formula, system, functional, remark, result
the aqueous oxidation of the Ge-Si bond of Ge(OH)3-SiH3 (a cluster model of SiGe) by H2O2 with HF, "3 further explicit waters, etchant at 1 mol/L, its parts already together, multistep oxidation", ωB97M-V/SMD//B3LYP-D4, "this method missed its lab check; no saddle was found, so a constrained structure stands in for it", electronic energy of the second transition state relative to the separated reactants (Ge-Si breaks) -25.2 kJ/mol
In–P oxidation by H2O2(aq) in InP modeled as the InCl2(H2O)-PH2 cluster, "3 additional explicit water molecules, 1 M etchant, stepwise oxidation", ωB97M-V/SMD//B3LYP-D4, this method missed its lab check; includes the metal's uptake of water; the metal may hold too few waters, electronic energy of the second transition state relative to the separated reactants (In-O forms and H transfer) 18.9 kJ/mol
the aqueous cleavage of the Zr-O bond of Zr(OH)3-OZr(OH)3 (a cluster model of ZrO2) by two HF, "3 further explicit waters, etchant at 1 mol/L, its parts already together, a path on which the metal first binds the new group", ωB97M-V/SMD//B3LYP-D4, "this method missed its lab check; the vibrations don't confirm a saddle; includes the metal's uptake of water; the metal may hold too few waters; forms with a further bridge, which can be much lower, were left out", electronic energy of the second transition state relative to the separated reactants (H transfer) -191.7 kJ/mol
In–O bond cleavage in In(OH)F(H2O)-OIn(OH)2(H2O) (a cluster model of In2O3) by HF together with H3O⁺ in aqueous solution, "reactants plus 3 explicit H2O, preformed etchant complex conc. 1 M, incoming group attaches to the metal first", ωB97M-V/SMD//B3LYP-D4, "this method missed its lab check; a structure keeps a stray imaginary mode; includes the metal's uptake of water; the metal may hold too few waters; forms with a further bridge, which can be much lower, were left out", electronic energy of the second transition state relative to the separated reactants (In-O forms and In-O breaks) -176.9 kJ/mol
the aqueous cleavage of the Si-O bond of Si(OH)3-OC(O)CH3 (a cluster model of deposited SiO2) by water, "3 further explicit waters, in pure water, associative path", ωB97M-V/SMD//B3LYP-D4, "this method missed its lab check; no saddle was found, so a constrained structure stands in for it", electronic energy of the second transition state relative to the separated reactants (Si-O breaks and H transfer) 2.8 kJ/mol